{"compound": "SrNiGe₂", "space_group": "Cmcm", "method": "r2SCAN", "theoretical E_g [eV]": 0.00}
{"compound": "KBr₂Cl", "space_group": "P4/nmm", "method": "r2SCAN", "atomic volume [Å³ per atom]": 36.3}
{"compound": "RbAuTe", "space_group": "Pmma", "method": "r2SCAN, of the electrons alone, at long wavelengths", "Δn": 0.730}
{"compound": "BaGaH5", "space_group": "R32", "method": "HSE06", "theoretical direct gap E_g^dir [eV]": 4.03}
{"compound": "NaInH4", "space_group": "I41/a", "method": "r2SCAN", "frequency of the most intense Raman mode in the 1500–3000 cm⁻¹ range [cm-1]": 1644, "Raman scattering efficiency of the strongest peak in the 1500–3000 cm⁻¹ range [10⁻⁹ per cm and steradian]": 1119.9, "total Raman efficiency S_tot in the 1500–3000 cm⁻¹ window without LO lines [10⁻⁹ per cm and steradian]": 1583.9, "area of the most intense Raman band in the 1500–3000 cm⁻¹ range as a percentage of the full-spectrum area [%]": 45}
{"compound": "CsBeNbO₄", "space_group": "F-43m", "method": "r2SCAN+rVV10", "enthalpy of formation [eV atom⁻¹]": -2.79}
{"compound": "LiPtSb", "space_group": "F-43m", "method": "r2SCAN+rVV10", "integrated solar absorptance A_sol of an optically flat surface [%]": 23, "plasma frequency anisotropy ω_p,mid/ω_p,max along the principal axes": 1}
{"compound": "TiIrSi", "space_group": "Pnma", "method": "r2SCAN", "ρ [g/cc]": 10.27, "energy relative to competing phases [meV per atom]": -134, "E_coh per atom [eV atom⁻¹]": 6.56, "electronic density of states at the Fermi level N(E_F) [per eV per atom]": 0.75}
{"compound": "CaMgPd", "space_group": "P-62m", "system": "wavelength: 633, thickness: 10", "method": "r2SCAN", "lowest plasma energy ħω_p over all polarisations [eV]": 4.17, "reflectance R at λ = 633 nm [%]": 76, "plasmonic FOM (−Re ε/Im ε) at 633 nm": 1.63, "L* colour parameter": 87, "a*": -2, "CIE 1976 colour parameter b*": 14}
{"compound": "Ba4HgCdAs4", "space_group": "Cm", "method": "r2SCAN", "magnetic moment per atom [μ_B/atom]": 0.00}
{"compound": "Au₄Sn₅", "space_group": "Imm2", "method": "r2SCAN+rVV10", "ρ [g/cc]": 10.71, "energy relative to competing phases [meV per atom]": 78, "E_coh per atom [eV atom⁻¹]": 3.67, "electronic density of states at the Fermi level N(E_F) [per eV per atom]": 0.49}
{"compound": "Na2CeP2", "space_group": "P-3m1", "system": "temperature: 600, doping: 21", "method": "a constant relaxation time in r2SCAN with spin-orbit coupling", "Seebeck coefficient at 600 K and an electron concentration of 10²¹ cm⁻³ in the constant relaxation time approximation [μV K⁻¹]": -377, "p-type Seebeck coefficient S (CRTA, p = 10²¹ cm⁻³, T = 600 K) [μV K⁻¹]": 224}
{"compound": "K₃Cu₃P₂", "space_group": "Cmcm", "method": "r2SCAN+rVV10", "frequency of the lowest Γ-point optical mode [cm-1]": 36, "wavenumber of the highest vibrational mode at the Brillouin zone center with TO–LO splitting [cm-1]": 386}
{"compound": "alpha-sodium hexafluoroarsenate", "method": "HSE06", "theoretical direct gap E_g^dir [eV]": 8.36}
{"compound": "dithallium tritelluride", "space_group": "C2/c", "system": "temperature: 300", "method": "Boltzmann equation in r2SCAN", "r2SCAN average phonon linewidth-to-frequency ratio at room temperature [%]": 17.5}
{"compound": "KSr₃H₃I₄", "space_group": "Pmm2", "method": "DD-r2SCANH with spin-orbit coupling", "lowest direct band-to-band transition energy minus band gap in DD-r2SCANH [eV]": 0.00}
{"compound": "Tl₂Mo₂O₇", "space_group": "P-1", "method": "r2SCAN+rVV10", "theoretical E_g [eV]": 3.18}
{"compound": "AgScP₂S₆", "space_group": "P-31c", "method": "r2SCAN+D4", "enthalpy of formation [eV atom⁻¹]": -0.80}
{"compound": "ThRhP", "space_group": "P6₃/mmc", "method": "PBEsol", "magnetic moment per atom [μ_B/atom]": 0.00}
{"compound": "BaMg₂Pt₂", "space_group": "I4/mmm", "method": "PBE", "magnetic moment per atom [μ_B/atom]": 0.00}
{"compound": "Na13C4F12", "space_group": "P4/mmm", "method": "r2SCAN with independent particles and HSE06's gap", "linear absorption coefficient at a wavelength of 589 nm [per μm]": 0.00}
{"compound": "Ti₃Ru₂AgSb₃", "space_group": "Imm2", "system": "temperature: 300", "method": "Boltzmann equation in PET-MAD (on a structure that the potential relaxed and DFT didn't)", "mean LTC at room temperature (phonon Boltzmann equation, machine-learned force field) [W m-1 K-1]": 7.10, "lattice thermal conductivity (LTC) along the highest-LTC direction, MLFF-based BTE, 300 K [W m-1 K-1]": 8.20, "LTC in the most thermally resistive direction at room temperature from the phonon Boltzmann equation with MLIP force constants [W m-1 K-1]": 6.30, "max/min LTC anisotropy at room temperature (MLIP-BTE)": 1.31, "direction-averaged LTC in the isotopically pure limit at room temperature (MLP-based phonon BTE) [W m-1 K-1]": 7.20, "average phonon linewidth as a percentage of frequency at room temperature from a BTE calculation with a machine learning potential (MLP) [%]": 0.8}
{"compound": "delafossite AgScO₂", "space_group": "R-3m", "method": "HSE06", "magnetic moment per atom [μ_B/atom]": 0.00}
{"compound": "Mo₄S₈I", "space_group": "P2/m", "method": "r2SCAN+rVV10", "magnetic moment per atom [μ_B/atom]": 0.00}
{"compound": "Ti₂B₂H₃", "space_group": "R-3m", "method": "r2SCAN", "enthalpy of formation [eV atom⁻¹]": -0.57}
{"compound": "Li₆HgBi", "space_group": "P4/mmm", "method": "r2SCAN+rVV10, from the optical spectrum", "intraband plasma frequency [eV]": 4.67}
{"compound": "RaBaPt", "space_group": "R3m", "method": "r2SCAN", "magnetic moment per atom [μ_B/atom]": 0.00}
{"compound": "InTa₂S₄", "space_group": "Cm", "method": "r2SCAN with spin-orbit coupling", "r2SCAN mean spin splitting at E_F [meV]": 148}
{"compound": "AgRh(CO3)2", "space_group": "P-31c", "method": "the Bethe-Salpeter equation (on r2SCAN's bands)", "BSE binding energy of the lowest singlet exciton [eV]": 1.311, "energy separation from S_1 to the first bright excitonic state [meV]": 790, "offset above S_1 of the lowest singlet exciton that is not optically dark [meV]": 790, "total oscillator strength per unit volume of the lowest-energy bright exciton [per nm³]": 0.50, "first bright exciton's oscillator strength in its most strongly absorbed polarisation [per nm³]": 0.8, "exciton singlet–triplet splitting [meV]": 480.2}
{"compound": "LiNi₂FeO₄", "space_group": "I4/mmm", "method": "a learned potential, quasi-harmonic to first order, on a structure that the potential relaxed and DFT didn't", "coefficient of linear thermal expansion parallel to c at room temperature (machine learning force field) [10⁻⁶/K]": 12.4}
{"compound": "Lu2Ni2Al", "space_group": "Immm", "method": "r2SCAN", "atomic volume [Å³ per atom]": 17.5}
{"compound": "molybdenum diphosphide", "space_group": "P6₃/mmc", "method": "r2SCAN", "ρ [g/cc]": 5.31, "E_coh per atom [eV atom⁻¹]": 4.66}